Calculated properties

crystal  symmetry  case  theory  result
zinc(II) oxide (ZnO)  -  +3.6% shear strain between [1-100] and [0001]  DFT (PBE)  avg. NN distance rNN 2.002 Å; minimum first-shell coordination distance d_min of Zn 2.002 Å; d_max from Zn to its first coordination shell 2.012 Å
Mo2 Nb1 Re1 S8  -  ultrathin sheet, +1% biaxial strain in its plane  DFT (PBEsol)  avg. NN distance rNN 2.396 Å; separation of the outermost nuclei along the surface normal 3.168 Å; minimum first-shell coordination distance d_min of Mo 2.389 Å; d_max from Mo to its first coordination shell 2.410 Å
hafnium disulphide (HfS2)  -  ultrathin sheet, +4% uniaxial strain along a shortest lattice vector, other dimensions held  DFT (PBEsol)  avg. NN distance rNN 2.523 Å; separation of the outermost nuclei along the surface normal 2.822 Å; minimum first-shell coordination distance d_min of Hf 2.523 Å; d_max from Hf to its first coordination shell 2.552 Å
Co1 Mg2 O4 Zn1  No. 99  on the lattice of Mg2CdZnO4  DFT (PBEsol)  avg. NN distance rNN 2.183 Å; average distance from the Co site to its 6 nearest neighbors 2.196 Å